{"compound": "Hf2TiGe2", "space_group": "C2/m", "method": "r2SCAN", "mean interatomic distance between germanium and its 9 nearest neighbouring atoms [angstrom]": 2.764}
{"compound": "La2Y2SnGeO", "space_group": "Cmcm", "method": "r2SCAN", "mean interatomic distance between germanium and its 9 nearest neighbouring atoms [angstrom]": 3.259}